Ni2Ga2Sn (space group P-3m1, #164), -1.5% biaxial strain in the (0001) plane by CHGNet 0.3.0 (machine-learned potential) => lowest zone-center optical phonon frequency (negative if imaginary) -28.92 cm⁻¹
ordered Cs0.5K0.5HBr2 (space group I422, #97) by r²SCAN => lowest zone-center optical phonon frequency (negative if imaginary) 24.40 cm⁻¹
magnesium sesquicarbide (Mg2C3) (space group C2/m, #12) by PET-MAD-S 1.6 (machine-learned potential) => lowest zone-center optical phonon frequency (negative if imaginary) 220.2 cm⁻¹
IrCu (space group P4/nmm, #129) by DFT-LDA => lowest zone-center optical phonon frequency (negative if imaginary) 125.5 cm⁻¹
LuFClI (space group R3m, #160) by r²SCAN+D3(BJ) => lowest zone-center optical phonon frequency (negative if imaginary) 81.17 cm⁻¹
MgZn5O6 (space group P-3m1) by GGA-PBEsol => lowest zone-center optical phonon frequency (negative if imaginary) 65.86 cm⁻¹
HfZrGa (space group P4/nmm) by r²SCAN => lowest zone-center optical phonon frequency (negative if imaginary) 73.87 cm⁻¹
ordered In0.5Ga0.25Al0.25P (space group P3m1, #156) by HSE => lowest zone-center optical phonon frequency (negative if imaginary) 50.59 cm⁻¹
SrHgCu2As2 (space group P-3m1, #164) by r²SCAN => lowest zone-center optical phonon frequency (negative if imaginary) 49.77 cm⁻¹
dihafnium silicide (Hf2Si) (space group I4/mcm, #140), +2.4% biaxial strain in the (001) plane by BEEF-vdW => lowest zone-center optical phonon frequency (negative if imaginary) 103.0 cm⁻¹
KSrHgSb (space group F-43m, #216) by PET-MAD-S 1.6 (machine-learned potential) => lowest zone-center optical phonon frequency (negative if imaginary) 45.45 cm⁻¹
NbPt2 (space group Immm, #71), +1% uniaxial strain along [010] by GGA-PBEsol => lowest zone-center optical phonon frequency (negative if imaginary) 104.9 cm⁻¹
ordered Ta0.5Nb0.5SiC2 (space group P3m1, #156) by GGA-PBEsol => lowest zone-center optical phonon frequency (negative if imaginary) 58.54 cm⁻¹, phonon-limited in-plane resistivity ρ_ab at 300 K 120.3 uOhm cm, phonon-induced electrical resistivity in the c direction at 300 K 90.40 uOhm cm, electron-phonon mass enhancement parameter λ 0.961, conduction-electron mean free path at 300 K 2.416 nm
monoclinic indium vanadate (space group C2/m, #12) by SevenNet-l3i5 (machine-learned potential) => lowest zone-center optical phonon frequency (negative if imaginary) 39.82 cm⁻¹
ZrTe (space group I41md) by SOGGA11 => lowest zone-center optical phonon frequency (negative if imaginary) 100.8 cm⁻¹
SnGe2STe2 (space group P3m1), at 2 GPa by r²SCAN => lowest zone-center optical phonon frequency (negative if imaginary) 56.26 cm⁻¹, isotropic average of the lattice thermal conductivity tensor at 300 K 1.962 W/(m·K), 300 K lattice thermal conductivity (LTC) transverse to the c axis 2.313 W/(m·K), c-axis lattice thermal conductivity at 300 K 1.262 W/(m·K), isotopically pure lattice thermal conductivity κ_pure at 300 K, averaged over x, y and z 1.987 W/(m·K)